Formula	System	Method	Remark	Initial-state average ICOHP of the back bonds to Cu left unbroken, for surface Cu that gains 2 added S neighbours [eV]	Bond-averaged ICOHP for intact back bonds from surface Cu with 2 added S to neighboring Cu, after modification [eV]
S-covered Cu(110) at a coverage of 5.6 S atoms/nm², starting from the clean surface	in-plane supercell area: 0.72 nm2	r2SCAN+rVV10	from a provisional projection	-0.93	-0.71